| compound | space group | case | method | remark | result |
|---|---|---|---|---|---|
| TlCO2H | Pnna, #52 | (001) facet, 8.7-Å-thick slab | r²SCAN+SOC | - | E_vac − E_CBM 3.26 eV |
| AgLa2P4Pd3 | P-4m2, #115 | - | HSE | - | electronic DOS in a window of about ±0.4 eV centered on the Fermi energy 0.252 states/eV per atom |
| ordered GaTe0.5Se0.25S0.25 | - | neutral missing gallium atom (site 6 of 8) in a sheet, vs. pure elements, 32 atoms/cell | TM | doubtful: it includes the strain energy of another functional's geometry | defect formation energy 1.96 eV |
| Al7As4P3 | R3m, #160 | neutral missing aluminum atom (site 1 of 7), periodic cell with 56 atoms | LDA | doubtful: the moment doesn't fit the electron count, so bands are partly filled on this k-mesh | M_tot per cell 1.22 Bohr magnetons; highest spin moment of any atom 0.548 Bohr magnetons |
| Cu2Pt3W | P4/mmm, #123 | - | GGA-PBEsol | - | cell volume per atom 13.8 Å^3/atom |
| ordered In0.4Al0.4Ga0.2P0.8As0.2 | Imm2, #44 | - | HSE | - | E_form -0.51 eV per atom |
| ordered CsRb2Au3Sb1.5As0.5 | Pm, #6 | - | AM05 | - | mixing enthalpy with respect to R-3m CsRb2Au3Sb2 and R-3m CsRb2Au3As2 1.624 meV atom⁻¹ |
| CuLaNiSi2 | P4/nmm, #129 | (100) facet, 8.2-Å-thick slab | PET-OMat-S (machine-learned potential) | - | surface formation energy 1.32 J/m^2 |
| AgPd2Sn | Fm-3m, #225 | (110) facet, 9.0-Å-thick slab | GGA-PBEsol | - | surface formation energy 1.13 J/m^2 |
| Sc3CrS6 | R-3 | - | r²SCAN | - | theoretical max. energy gap near EF 1.103 eV; theoretical energy gap between occupied and unoccupied states 1.103 eV |
| FeNiO4Sn | Imma, #74 | copper-on-iron substitution, 1 in every 4 substituted | r²SCAN | - | lattice parameter a 5.990 Å; b 6.261 Å; lattice parameter c 8.525 Å; doped-site bond distance d_avg, averaged over the 4 nearest neighbours 2.062 Å; per-atom volume change ΔV/V0 -0.627 % |
| AgI3Na2 | C2/m, #12 | - | GGA-PBEsol | - | lattice parameter a 7.661 Å; b 13.25 Å; lattice parameter c 4.406 Å; ρ_calc 4.850 g/cm³; average nearest-neighbor distance 3.070 Å; mean separation ⟨d⟩ between iodine and its 6 closest neighbors 3.127 Å |